Simulation summary

compound & symmetry & method & remark & E$_{f}$ [eV/atom] \\
\hline
SrTiPd$_{2}$Al & #119 & PBEsol & - & -0.5 \\
Pb2ZrTiO6 & Cm & SCAN & doubtful: it includes the strain energy of another functional's geometry & -2.7 \\
Pd4Ge & Cmmm & r2SCAN+rVV10 & - & -0.3 \\
RbNaBe2P2 & P4mm & PBEsol & - & -0.4 \\
VPtGa$_{2}$ & #123 & PBEsol & - & -0.3 \\
Mg$_{2}$ZnO$_{3}$ & #47 & r2SCAN & - & -2.5 \\
BeZnCd2SeTe3 & Amm2 & PBEsol & - & -0.4 \\
Ga2Al2N3As & Cmm2 & mBEEF & - & -0.6 \\
SrLa & #129 & MACE-MPA-0 (machine-learned potential) & - & 0.1 \\
Hf$_{4}$PdZn & #65 & AM05 & doubtful: it includes the strain energy of another functional's geometry & -0.4 \\
InGaAlPTe$_{3}$ & #8 & r2SCAN & - & -0.5 \\
ordered Ga$_{0.5}$Al$_{1.5}$NP & #156 & MACE-MPA-0 (machine-learned potential) & - & -0.6 \\
ScGaO3 & R32 & r2SCAN & - & -2.9 \\
LaScPt$_{2}$Zn & #119 & r2SCAN+SOC & - & -1.1 \\
Ir6Zn3ZrAl2 & Immm & LDA & doubtful: it includes the strain energy of another functional's geometry & -0.6 \\
In$_{3}$Ga$_{2}$Al$_{2}$P$_{7}$ & #160 & LDA & doubtful: it includes the strain energy of another functional's geometry & -0.4 \\
CuGaS$_{2}$ & #166 & SCAN & doubtful: it includes the strain energy of another functional's geometry & -0.5 \\
ScV5 & Cmmm & PET-OMAD-S (machine-learned potential) & - & 0.2 \\
PdSnTe$_{2}$ & #166 & PBEsol & - & -0.3 \\
Ca$_{2}$Hf$_{3}$O$_{8}$ & #12 & r2SCAN & - & -3.6 \\
BiTeS2 & C2 & LDA & - & -0.1 \\
V$_{6}$PtZn & #200 & MS-PBEl & - & -0.3 \\
TiRhSn & #194 & r2SCAN+D3(BJ) & - & -0.7 \\
CaAgSeI & #166 & r2SCAN+D3(BJ) & - & -1.4 \\